First-principles data

According to PBEsol, RbCuTe [P63/mmc, No. 194] (remark: doubtful) has an εs of 12.

At the r²SCAN level, CsInW2O8 [P-3m1, No. 164] (under biaxial strain of -3% in the (10-10) plane, other dimensions fixed) shows an εs of 5.

According to r²SCAN, CaMg2Al2Se6 [P1] has an εs of 8.

According to PBEsol, Na2Li3InO4 [C2, No. 5] has an εs of 9.

At the PBEsol level, AgAuAl2O4 [P-6m2, No. 187] shows an εs of 12.

According to r2SCAN+D3(BJ), Lu2Ge2O7 [C2/m] has an εs of 14.

According to PBEsol, CsKLa2O4 [P-6m2, No. 187] has an εs of 19.

According to PBEsol, K2PtS2 [Immm] has an εs of 9.

At the r2SCAN+D3(BJ) level, Sr2GeO4 [Ama2, No. 40] shows an εs of 12.

At the LDA level, Sr3Ga2O6 [I4/mmm, No. 139] shows an εs of 16.

According to r²SCAN, RaSrSTe [R3m, No. 160] (uniaxially strained by +3% along [0001]) has an εs of 12.

According to PBEsol, Ra2AsI [R-3m] (-3% uniaxial strain along [11-20], other dimensions held) (remark: doubtful) has an εs of 13.

According to PBEsol, Al6PAs5 [C222] has an εs of 11.

At the PBEsol+D3(BJ)-ATM level, MgHfIrTl [F-43m, No. 216] (remark: doubtful) shows an εs of 35.

According to r²SCAN, Rb2LiScF6 [Fm-3m] (on the lattice of Rb2LiGaF6) has an εs of 7.

According to PBEsol, SrLaZnNbO6 [P1, No. 1] has an εs of 55.